DFT results

At the r2SCANh level, Lu12Sb3AsO28 (C2/m) shows a volume per atom of 12 Å3/atom.